- NiTi2V in P4/mmm: HISS softest optical mode frequency at q = 0 (negative if unstable) 162.0 1/cm
- Al2GaIn3N6 in P3m1: PET-MAD-S 1.6+D3(BJ) (machine-learned potential) (remark: without LO-TO splitting) highest phonon wavenumber at q = 0 (without LO–TO splitting) 810 1/cm